First-principles data

Cs3RbAu2Bi2 (space group Pm) by r2SCAN+rVV10 → electron mass (along [10−1]) 0.35 m_e, electron mass (across that direction) 0.29 m_e
Li2SrThCl8 (space group P2/m) by r2SCAN+rVV10 → electron effective mass 40.00 electron masses
K₃RhO₄ (space group P1̄) by DFT (r2SCAN) → field gradient Vzz (Rh) -31.4 ×10²¹ V/m², field gradient's asymmetry (Rh) 0.15
KRuO4 (space group I41/a) by DFT (r2SCAN) → electron effective mass 5.80 electron masses